## NaAu3HfTe4 [P-43m], neutral Hf vacancy, 36-atom cell
DFT (LDA) results
remark: doubtful: the moment doesn't fit the electron count, so bands are partly filled on this k-mesh
cell spin magnetic moment: 0.959 Bohr magnetons
maximum atom-resolved spin moment: 0.117 Bohr magnetons

## ordered Ga0.5Al0.5P0.25Sb0.25As0.5 [Pm, No. 6]
DFT-r2SCAN results
formation energy from the elements: -0.45 eV/atom

## LaHf2Pd9 [P4/mmm, No. 123]
OFR2 results
electronic DOS in a window of about ±0.4 eV centered on the Fermi energy: 0.134 states/eV per atom

## B5N3As2 [Cm, No. 8]
MACE-MPA-0 (machine-learned potential) results
remark: doubtful: it relaxed to a cell whose proportions differ from the given one's by over 8%
polycrystalline shear modulus in the Voigt-Reuss-Hill approximation: 127.8 GPa
Young's modulus (Voigt–Reuss–Hill average): 317.0 GPa
Hill-averaged Poisson ratio: 0.240
hardness (Vickers, empirical estimate): 19.30 GPa

## Hf2Cr3Mn [R-3m, No. 166], Hf-site Zr, site fraction 1/8
HISS results
electronic DOS in a window of about ±0.4 eV centered on the Fermi energy: 0.374 states/eV per atom

## Ca2Cu2AsSb [P-6m2], (11-20) surface, 8.6 Å film
DFT-HSE06 results
valence band maximum below the vacuum level: 4.22 eV

## plutonium oxybromide(100) [P4/nmm, No. 129], 10.1 Å thick film
optPBE-vdW results
magnetic moment per atom: 1.67 μB per atom

## Mn5Ir(10-10) [P-62m, No. 189], 11.3 Å thick film
DFT-PBEsol results
work function: 4.40 eV